Calculated properties

DFT-LDA predicts that the (010) surface of ZrTiN (Pmmn, #59) (10.3 Å film) (remark: doubtful: it includes the strain energy of another functional's geometry) has an E_surf of 2.08 J m⁻².
HSE gives the (100) surface of Ta4FeCo (I422, #97) (6.0 Å film) (remark: doubtful: it includes the strain energy of another functional's geometry) an E_surf of 3.15 J m⁻².